compound  symmetry  system  functional  remark  result  experiment
γ-TeO2  P212121  Be substituting for Te, 1 in 8  DFT (PBEsol)  -  energy of substitution -1.55 eV  -
monoclinic Sn$_3$Ge$_8$Si  Cm  As$_{\mathrm{Ge}}$ center (site 8 of 8), 1 in 24  optB86b-vdW  doubtful: it includes the strain energy of another functional's geometry  energy of substitution 0.24 eV  -
tetragonal Sc$_5$Bi$_4$Se  I4/mmm  -  DFT (PBEsol)  without LO-TO splitting  ω$_{max}$(Γ) 239 cm^-1  -
alpha-cristobalite SiO2  P41212  -  DD-r2SCANH  -  calculated width of the largest electronic gap close to E$_F$ 10.36 eV; calculated energy of the lowest unoccupied state relative to the highest occupied state 10.36 eV  SiO2 (amorphous, fused silica): band gap = 9.0 eV (298 K)
monoclinic bismuth sulfide bromide (BiSBr)  P2$_1$/m  nanosheet, 5 layers  r2SCAN+D3(BJ)  -  ionization potential (IP) 6.59 eV  -
monoclinic Ca$_8$As$_4$BrClI$_2$  P2/m  -  DFT (PBEsol)  doubtful  m$_e$* 0.42 m₀  -
Cu2CdSiS2Te2  C2  Bi substituting for Te, 1 in 8  HSE06 hybrid DFT  -  calculated width of the largest electronic gap close to E$_F$ 0.933 eV; calculated energy of the lowest unoccupied state relative to the highest occupied state 0.000 eV  -
Ba2Ga2O5  C2/m  -  TASK  -  m$_e$* 0.42 m₀  -
Ru4Co7Ni  P3m1  Pt substituting for Ru (site 4 of 4), 25% Pt  r2SCAN meta-GGA  -  average DOS within approximately ±0.4 eV of the Fermi level 0.961 states/eV per atom; spin polarization around the Fermi energy -27.29 %; total spin magnetic moment of the cell 13 μ_B; highest spin magnetic moment among all atomic sites 1.953 μ_B  -
Sn3As2S6  P-3  (10-11) surface, 13.2 Å film  r2SCAN meta-GGA  -  calculated smallest valence-to-conduction band gap at the same k-point 1.464 eV  -
monoclinic Fr$_2$Te$_3$  Cc  Se$_{\mathrm{Te}}$ center (5-fold site), 1 in 18  DD-RSH-CAM  -  calculated width of the largest electronic gap close to E$_F$ 1.020 eV; calculated energy of the lowest unoccupied state relative to the highest occupied state 1.020 eV  -
σ-nickel(II) pyrophosphate  -  (010) slab, 4.9 Å film  DFT (PBEsol)  not the ground state  ionization potential (IP) 6.44 eV  -
CdZn2Se3  P31m  -  r2SCAN+D3(BJ)-ATM  -  V/N 24.4 Å^3/atom  -
α-sodium aluminum hydride  -  -  DFT (PBEsol)  -  calculated smallest valence-to-conduction band gap at the same k-point 4.483 eV  -
trigonal PS$_2$  P$\bar{3}$m1  -  vdW-DF3-opt1  -  calculated energy gap 0.00 eV  -
orthorhombic ordered LaP$_{0.2}$As$_{0.8}$  Immm  (010) slab, 9.1 Å film  HISS  -  calculated smallest valence-to-conduction band gap at the same k-point 0.350 eV  -
ScIrGa2  P21/m  (001) surface, 4.8 Å film  BEEF-vdW  -  average DOS within approximately ±0.2 eV of the Fermi level 0.676 states/eV per atom  -
Cu3O2F2  P21/c  -  r2SCAN+D3(BJ)-ATM  -  highest spin magnetic moment among all atomic sites 0.703 μ_B  -
monoclinic Ca$_2$Ti$_2$SnO$_8$  C2/m  -  MACE-MPA-0 (machine-learned potential)  -  formation enthalpy -2.95 eV atom⁻¹  -
rhombohedral MgAlInSnO$_6$  R3  -  OFR2  -  m$_e$* 0.26 m₀  -
rhombohedral B$_5$SbAs$_4$  R3m  (11$\bar{2}$0) slab, 6.9 Å film  DFT (PBEsol)  -  electron affinity χ 4.82 eV  -
trigonal KGeVCl$_6$  P312  (11$\bar{2}$0) slab, 13.0 Å film  HSE06 hybrid DFT  -  electron affinity χ 4.60 eV  -
tetragonal La$_5$NS$_4$  I4/mmm  (110) slab, 11.5 Å film  HISS  -  calculated energy gap 0.00 eV  -
Cd3Hg4ZnS8  Pm  neutral Cu interstitial, 32-atom cell, from the pure elements  DFT (PBEsol)  -  formation enthalpy 1.43 eV  -
rhombohedral Ti$_3$Co$_4$Zn  R$\bar{3}$m  Hf$_{\mathrm{Ti}}$ center (14-fold site), 1 in 12  r2SCAN meta-GGA  -  energy of substitution 0.23 eV  -
hexagonal BaZnGa  P6$_3$/mmc  -  r2SCAN+SOC  -  formation enthalpy -0.37 eV atom⁻¹  -
ZnFePO5  P-1  neutral O vacancy (site 4 of 5), 32-atom cell, from the pure elements  DFT (PBEsol)  doubtful  formation enthalpy 3.93 eV  -
monoclinic BaSrGeSe$_4$  P2$_1$/m  Bi$_{\mathrm{Ge}}$ center, 1 in 4  MACE-MPA-0 (machine-learned potential)  -  energy of substitution 1.24 eV  -
CaMgAl  P-62m  Ge substituting for Al (next to 6 Ca and 3 Mg), 1 in 9  HSE06 hybrid DFT  -  energy of substitution -1.34 eV  -
monoclinic Ba$_2$Hf$_3$O$_8$  C2/m  (110) slab, 5.7 Å film  HSE06 hybrid DFT  -  ionization potential (IP) 5.84 eV  -
tetragonal LaPtRhGe$_2$  P4/nmm  (100) slab, 4.3 Å film  r2SCAN+SOC  doubtful  average DOS within approximately ±0.2 eV of the Fermi level 0.710 states/eV per atom  -
orthorhombic Cu$_2$HgSiS$_4$  Pmn2$_1$  Ca$_{\mathrm{Cu}}$ center, 1 in 8  r2SCAN meta-GGA  -  energy of substitution -1.96 eV  -